Calculated properties

Calculations on gaseous SeHCl (name: chlorohydridoselenium) with G0W0@ωB97X-D3(BJ)//ωB97X-D3(BJ) (remark: not checked against measurements) yield a binding energy of occupied level 6 (counted from the highest, with levels of like energy grouped) of 22.2 eV and a binding energy of occupied level 7 (counted from the highest, with levels of like energy grouped) of 26.3 eV.